Simulation summary

With r²SCAN, we obtain for an O vacancy with added H near the interface of Si4O5N2 on Si(001) (4.7 Å into the amorphous Si4O5N2 from interface 1) (remark: one site in one model; the defect moves or rebonds away from this site; its rebonding leaves an atom further out short of a bond; not checked against measurements) a binding energy (positive if bound) relative to interstitial H 4.3 Å into the amorphous Si4O5N2 (Fermi level at the VBM of Si) of 1.81 eV.